Simulation summary

According to r²SCAN+rVV10, the (111) surface of Th3PaC4 in P4/mmm has a vacuum work function of 2.25 eV. At the r2SCAN meta-GGA level, the Ni2B (112) surface in I4/mcm, #140 (no spin) shows a vacuum work function of 4.88 eV. According to r2SCAN meta-GGA, the CuNi2Te2 (010) surface in Pmm2, #25 (no spin) has a vacuum work function of 4.60 eV. At the r2SCAN meta-GGA level, the TiGeAs (111) surface in P4/nmm, #129 shows a vacuum work function of 4.61 eV. At the r²SCAN+rVV10 level, the La3IrC4 (001) surface in C2/m, #12 shows a vacuum work function of 2.39 eV. At the r²SCAN+rVV10 level, the (11-22) surface of Y5Ge3 in P63/mcm shows a vacuum work function of 3.33 eV. At the r2SCAN meta-GGA level, the Na14Tl (310) surface in P42/mnm, #136 shows a vacuum work function of 2.74 eV. At the r2SCAN meta-GGA level, the LaReBeB3 (041) surface in Pbam, #55 shows a vacuum work function of 3.60 eV.